Calculated properties

Formula & System & Method & Remark & Result \\
\hline
low-cristobalite SiO$_{2}$(101) (single-silanol coverage: 4.9 nm⁻²) & band of the O-H stretch of weakly hydrogen-bonded OH bonded to Si (one mode per cell) at the reacting site before the step O-H* + SiH3(NiPr2) → O-SiH3* + HNiPr2, 1.6 nm² per periodic cell & r2SCAN+rVV10 & - & mean length of the stretching bonds 0.968 Å; Cartesian force constant between the bond's two atoms (along the bond) 47.1 eV/Å²; hydrogen-bond length from H to O 2.30 Å \\
otherwise H-passivated Si(001)-(2×1) surface & band of the Ge-Si stretch of SiH3 bonded to Ge (one mode per cell) at the reacting site after the step SiH4(g) → SiH3* + H* (at the two atoms of one dimer (bare Ge and bare Ge)), 2.4 nm² per periodic cell & r2SCAN+rVV10 & the product may have lower forms & mean length of the stretching bonds 2.370 Å; Cartesian force constant between the bond's two atoms (along the bond) 8.7 eV/Å² \\